Computed values

At the r²SCAN level, Th₂Co (C2/m) shows an EFG Vzz (Co) of -5.40 ×10²¹ V/m², a η of the EFG at Co of 0.68, a Co quadrupolar coupling constant CQ (absolute value) of 54.8 MHz and a position of the highest-frequency peak in the cobalt NQR spectrum of 11.2 MHz.
At the r²SCAN level, LuRh₃C (Pm3̄m) shows an EFG Vzz (Lu) of 0.00 ×10²¹ V/m², an EFG Vzz (Rh) of 1.19 ×10²¹ V/m², a η of the EFG at Rh of 0.00 and an EFG Vzz (C) of 0.00 ×10²¹ V/m².
At the r²SCAN level, Sc₄CoRhCu₂ (R3̄m) shows an EFG Vzz (Cu) of 0.20 ×10²¹ V/m², a η of the EFG at Cu of 0.00, a Cu quadrupolar coupling constant CQ (absolute value) of 1.06 MHz and a position of the highest-frequency peak in the copper NQR spectrum of 0.530 MHz.
At the r²SCAN level, Cu₃Si (tricopper silicide) (Imm2) shows an EFG Vzz (Si) of 1.98 ×10²¹ V/m² and a η of the EFG at Si of 0.97.
According to r²SCAN+rVV10, CsLa3CBr6 (C2/m) has an EFG Vzz (Cs) of -1.04 ×10²¹ V/m², a η of the EFG at Cs of 0.69, a Cs quadrupolar coupling constant CQ (absolute value) of 0.086 MHz, a position of the highest-frequency peak in the cesium NQR spectrum of 0.018 MHz, an EFG Vzz (C) of -1.93 ×10²¹ V/m² and a η of the EFG at C of 0.12.
According to r²SCAN+rVV10, Cs₃Sr₂PbBr₉ (P3̄m1) has an EFG Vzz (Sr) of -0.037 ×10²¹ V/m², a η of the EFG at Sr of 0.00, a Sr quadrupolar coupling constant CQ (absolute value) of 0.276 MHz, a position of the highest-frequency peak in the strontium NQR spectrum of 0.046 MHz, an EFG Vzz (Pb) of 0.21 ×10²¹ V/m² and a η of the EFG at Pb of 0.00.
According to r²SCAN+rVV10, LiTl₂NbS₄ (Fddd) has an EFG Vzz (Nb) of -0.83 ×10²¹ V/m², a η of the EFG at Nb of 0.66, a Nb quadrupolar coupling constant CQ (absolute value) of 6.39 MHz, a position of the highest-frequency peak in the niobium NQR spectrum of 1.03 MHz, an EFG Vzz (S) of -2.38 ×10²¹ V/m² and a η of the EFG at S of 0.80.
According to r²SCAN, K₇BaY₂B₁₅O₃₀ (R32) has an EFG Vzz (Ba) of -27.6 ×10²¹ V/m², a η of the EFG at Ba of 0.00, a Ba quadrupolar coupling constant CQ (absolute value) of 158 MHz, a position of the highest-frequency peak in the barium NQR spectrum of 78.8 MHz, an EFG Vzz (Y) of -3.32 ×10²¹ V/m² and a η of the EFG at Y of 0.00.
At the r²SCAN level, V5FeRu4 (P4/mmm) shows an EFG Vzz (Fe) of 0.55 ×10²¹ V/m² and a η of the EFG at Fe of 0.00.
According to r²SCAN+rVV10, FeTa2S5 (Cmcm) has an EFG Vzz (Fe) of 5.98 ×10²¹ V/m², a η of the EFG at Fe of 0.21, an EFG Vzz (Ta) of 6.64 ×10²¹ V/m², a η of the EFG at Ta of 0.76, a Ta quadrupolar coupling constant CQ (absolute value) of 509 MHz and a position of the highest-frequency peak in the tantalum NQR spectrum of 102 MHz.
According to r²SCAN, SrLaRh4 (F-43m) has an EFG Vzz (Sr) of 0.00 ×10²¹ V/m², an EFG Vzz (La) of 0.00 ×10²¹ V/m², an EFG Vzz (Rh) of -5.46 ×10²¹ V/m² and a η of the EFG at Rh of 0.00.
According to r²SCAN+rVV10, C₂₀H₁₄N₂O (P1̄) has an EFG Vzz (O) of -17.6 ×10²¹ V/m², a η of the EFG at O of 0.16, an O quadrupolar coupling constant CQ (absolute value) of 10.9 MHz and a position of the highest-frequency peak in the oxygen NQR spectrum of 3.24 MHz.
According to r²SCAN, MoAlSb (I4mm) has an EFG Vzz (Mo) of -4.85 ×10²¹ V/m², a η of the EFG at Mo of 0.00, a Mo quadrupolar coupling constant CQ (absolute value) of 2.58 MHz, a position of the highest-frequency peak in the molybdenum NQR spectrum of 0.774 MHz, an EFG Vzz (Al) of -0.62 ×10²¹ V/m² and a η of the EFG at Al of 0.00.
According to r²SCAN, Ca2LaAg6 (P6/mmm) has an EFG Vzz (Ca) of 0.12 ×10²¹ V/m², a η of the EFG at Ca of 0.00, a Ca quadrupolar coupling constant CQ (absolute value) of 0.121 MHz, a position of the highest-frequency peak in the calcium NQR spectrum of 0.026 MHz, an EFG Vzz (La) of 3.11 ×10²¹ V/m² and a η of the EFG at La of 0.00.
At the r²SCAN level, TlBS₂ (R3̄m) shows an EFG Vzz (Tl) of 11.2 ×10²¹ V/m², a η of the EFG at Tl of 0.90, an EFG Vzz (B) of 0.49 ×10²¹ V/m², a η of the EFG at B of 0.38, a B quadrupolar coupling constant CQ (absolute value) of 0.477 MHz and a position of the highest-frequency peak in the boron NQR spectrum of 0.244 MHz.
According to r²SCAN+rVV10, Rb₄HgAs₂ (R3̄m) has an EFG Vzz (As) of 14.7 ×10²¹ V/m², a η of the EFG at As of 0.00, an As quadrupolar coupling constant CQ (absolute value) of 111 MHz and a position of the highest-frequency peak in the arsenic NQR spectrum of 55.4 MHz.